Zr₄Ge₃Si [Pmm2], (111) surface plane by RPBE → adsorption energy of N by RPBE -1.04 eV
Ba₅Ga₂ [Ibam], (211) surface plane by RPBE (remark: relaxed again to an a axis 7% longer than its try's) → adsorption energy of N by RPBE -1.05 eV